Calculated properties

Crystal  Space group  Theory  Lowest optical vibration at Γ [cm⁻¹]  Highest vibration at Γ, without the longitudinal shift [cm⁻¹]  Frequency of Sc in step with its own copies [cm⁻¹]
tetragonal Y2ScMg2Ga  P4/mmm  GGA-PBEsol  92  250  158